Simulation summary

We ran r2SCAN on La<sub>47</sub>MgNi<sub>15</sub>N (Cm, #8) and found that its density is 6.39 g/cm^3, its decomposition energy (negative if stable) is 26 meV atom⁻¹, its cohesive energy is 4.27 eV atom⁻¹ and its electronic density of states at the Fermi level N(E<sub>F</sub>) is 1.01 per eV per atom.

When Bi2O2(SO3) (P1) is calculated with r2SCAN, the density is 7.58 g/cm^3, the decomposition energy (negative if stable) is 102 meV atom⁻¹ and the cohesive energy is 4.02 eV atom⁻¹.

When Pt<sub>2</sub>GaO<sub>6</sub> (P4<sub>2</sub>/mnm, #136) is calculated with r2SCAN, the density is 9.75 g/cm^3, the decomposition energy (negative if stable) is -7 meV atom⁻¹, the cohesive energy is 4.48 eV atom⁻¹ and the electronic density of states at the Fermi level N(E<sub>F</sub>) is 0.36 per eV per atom.

We ran r2SCAN on IrPt6CuSi4 (P-42m) and found that its density is 14.11 g/cm^3, its cohesive energy is 5.99 eV atom⁻¹ and its electronic density of states at the Fermi level N(E<sub>F</sub>) is 0.247 per eV per atom.

When CsSb<sub>2</sub>O<sub>4</sub>(PO<sub>4</sub>) (C2/m, #12) is calculated with r2SCAN, the density is 4.56 g/cm^3, the decomposition energy (negative if stable) is -26 meV atom⁻¹ and the cohesive energy is 4.59 eV atom⁻¹.

When Cu<sub>2</sub>MgTe<sub>2</sub> (P-3m1, #164) is calculated with r2SCAN, the density is 6.19 g/cm^3, the decomposition energy (negative if stable) is 112 meV atom⁻¹ and the cohesive energy is 3.16 eV atom⁻¹.

When PbTiO<sub>4</sub> (Cmm2, #35) is calculated with r²SCAN+rVV10, the density is 7.26 g/cm^3 and the cohesive energy is 5.39 eV atom⁻¹.

We ran r2SCAN on BaLa<sub>9</sub>Al<sub>2</sub>N<sub>8</sub> (P4mm, #99) and found that its density is 6.05 g/cm^3, its decomposition energy (negative if stable) is 20 meV atom⁻¹, its cohesive energy is 5.43 eV atom⁻¹ and its electronic density of states at the Fermi level N(E<sub>F</sub>) is 0.24 per eV per atom.